Calculated properties

r²SCAN+rVV10 with HSE06 band edges gives trigonal Nd2O2Se(01-11)/orthorhombic Ca2Sn(001) (remark: 4f levels left out) a hole barrier from the film into the substrate of -2.22 eV and an electron barrier from the substrate into the film of 0.383 eV.

r²SCAN+rVV10 with HSE06 band edges predicts that orthorhombic LaLuO3(100)/cubic Cu2O(110), fit 2 has a hole barrier from the film into the substrate of -2.12 eV and an electron barrier from the substrate into the film of 2.48 eV.

r²SCAN+rVV10 with HSE06 band edges predicts that tetragonal Ga2AsP(100) [zincblende (110)]/cubic BAs(110) has a hole barrier from the film into the substrate of -0.404 eV and an electron barrier from the substrate into the film of -0.399 eV.

r²SCAN+rVV10 with HSE06 band edges gives rhombohedral CuAlO2(11-20)/monoclinic In2Si2O7(110) a hole barrier from the film into the substrate of 2.66 eV and an electron barrier from the substrate into the film of 1.38 eV.

r²SCAN+rVV10 with HSE06 band edges gives tetragonal CoF2(100)/tetragonal LiOH(001) a hole barrier from the film into the substrate of -1.78 eV and an electron barrier from the substrate into the film of -3.00 eV.

r²SCAN+rVV10 with HSE06 band edges predicts that orthorhombic SiSe2(100)/rhombohedral AgInO2(11-20) has a hole barrier from the film into the substrate of -0.588 eV and an electron barrier from the substrate into the film of 0.451 eV.

r²SCAN+rVV10 with HSE06 band edges predicts that tetragonal XeIF7(001)/cubic SrO(100) has a hole barrier from the film into the substrate of -2.87 eV and an electron barrier from the substrate into the film of -2.95 eV.

r²SCAN+rVV10 with HSE06 band edges gives R3m BaTiO3(11-20) on R-3c IrF3(10-14) a hole barrier from the film into the substrate of -1.39 eV and an electron barrier from the substrate into the film of -0.952 eV.

r²SCAN+rVV10 with HSE06 band edges gives orthorhombic AgCuS(010)/cubic Si(110) a hole barrier from the film into the substrate of -0.287 eV and an electron barrier from the substrate into the film of -0.274 eV.

r²SCAN+rVV10 with HSE06 band edges gives cubic ZnTe(100)/rhombohedral TeO3(12-32) a hole barrier from the film into the substrate of 3.11 eV and an electron barrier from the substrate into the film of 2.00 eV.

r²SCAN+rVV10 with HSE06 band edges gives TiO2(100) (P4_2/mnm)/orthorhombic MgTe2O5(010), fit 2 a hole barrier from the film into the substrate of -1.45 eV and an electron barrier from the substrate into the film of -1.35 eV.

r²SCAN+rVV10 with HSE06 band edges predicts that tetragonal BaCu2O2(001)/cubic CoCr2O4(100) has a hole barrier from the film into the substrate of 0.530 eV and an electron barrier from the substrate into the film of -0.739 eV.

r²SCAN+rVV10 with HSE06 band edges gives Cmc21 BaZnF4(010) on P63/mmc WSe2(0001) a hole barrier from the film into the substrate of -4.13 eV and an electron barrier from the substrate into the film of 1.62 eV.

r²SCAN+rVV10 with HSE06 band edges gives cubic AgBr(110)/tetragonal CuInSe2(110) a hole barrier from the film into the substrate of -0.756 eV and an electron barrier from the substrate into the film of 0.446 eV.

r²SCAN+rVV10 with HSE06 band edges predicts that tetragonal AlInP2(100) [zincblende (110)]/cubic SrZrO3(110) has a hole barrier from the film into the substrate of 2.97 eV and an electron barrier from the substrate into the film of 0.304 eV.

r²SCAN+rVV10 with HSE06 band edges gives cubic Dy2O3(110)/cubic GaN(110) (remark: 4f levels left out) a hole barrier from the film into the substrate of -1.73 eV and an electron barrier from the substrate into the film of 0.759 eV.

r²SCAN+rVV10 with HSE06 band edges gives P4/nmm LaSF(001) on F-43m InP(110) a hole barrier from the film into the substrate of -1.68 eV and an electron barrier from the substrate into the film of -0.713 eV.

r²SCAN+rVV10 with HSE06 band edges predicts that cubic Cu2O(110)/cubic BAs(110) has a hole barrier from the film into the substrate of -0.359 eV and an electron barrier from the substrate into the film of -0.161 eV.

r²SCAN+rVV10 with HSE06 band edges predicts that P42/nmc ZrO2(100) on I-42d CuGaS2(110) has a hole barrier from the film into the substrate of -2.85 eV and an electron barrier from the substrate into the film of 0.664 eV.

r²SCAN+rVV10 with HSE06 band edges predicts that C2/m As2Te3(201) on Immm K2PtS2(001) has a hole barrier from the film into the substrate of -0.220 eV and an electron barrier from the substrate into the film of -1.96 eV.

r²SCAN+rVV10 with HSE06 band edges predicts that Cmc21 SrBi2Ta2O9(100) on Fd-3m Ge(100) has a hole barrier from the film into the substrate of -3.25 eV and an electron barrier from the substrate into the film of -0.188 eV.

r²SCAN+rVV10 with HSE06 band edges predicts that orthorhombic CoAsS(010)/cubic AlP(100) has a hole barrier from the film into the substrate of 0.199 eV and an electron barrier from the substrate into the film of -0.281 eV.

r²SCAN+rVV10 with HSE06 band edges gives monoclinic BiSe2(100)/cubic Mg3P2(110) a hole barrier from the film into the substrate of 0.400 eV and an electron barrier from the substrate into the film of -0.887 eV.

r²SCAN+rVV10 with HSE06 band edges gives orthorhombic ZnGeN2(100)/monoclinic BiVO4(110), fit 4 a hole barrier from the film into the substrate of 0.591 eV and an electron barrier from the substrate into the film of 0.717 eV.

r²SCAN+rVV10 with HSE06 band edges gives P41212 SiO2(100) on F-43m ZnSe(110) a hole barrier from the film into the substrate of -2.35 eV and an electron barrier from the substrate into the film of 2.86 eV.

r²SCAN+rVV10 with HSE06 band edges gives orthorhombic PbZrO3(100)/monoclinic SrBiO3(010) a hole barrier from the film into the substrate of 0.414 eV and an electron barrier from the substrate into the film of 2.86 eV.

r²SCAN+rVV10 with HSE06 band edges gives Fm-3m SnF3(110) on F-43m InAs(110), fit 2 a hole barrier from the film into the substrate of -2.85 eV and an electron barrier from the substrate into the film of 0.832 eV.

r²SCAN+rVV10 with HSE06 band edges gives rhombohedral TlErS2(0001)/hexagonal CdS(10-10) (remark: 4f levels left out) a hole barrier from the film into the substrate of 1.99 eV and an electron barrier from the substrate into the film of 1.61 eV.

r²SCAN+rVV10 with HSE06 band edges gives trigonal CuScS2(11-20)/hexagonal MoSe2(0001) a hole barrier from the film into the substrate of 0.118 eV and an electron barrier from the substrate into the film of 0.566 eV.

r²SCAN+rVV10 with HSE06 band edges gives trigonal GaPO4(10-12)/trigonal SiO2(10-11), fit 2 a hole barrier from the film into the substrate of -0.0241 eV and an electron barrier from the substrate into the film of -1.17 eV.

r²SCAN+rVV10 with HSE06 band edges predicts that trigonal ZrSe2(0001)/cubic CsPbCl3(110) has a hole barrier from the film into the substrate of -0.853 eV and an electron barrier from the substrate into the film of -1.56 eV.

r²SCAN+rVV10 with HSE06 band edges predicts that hexagonal CdS(0001)A/trigonal BaMg2Sb2(0001) has a hole barrier from the film into the substrate of -1.31 eV and an electron barrier from the substrate into the film of -0.281 eV.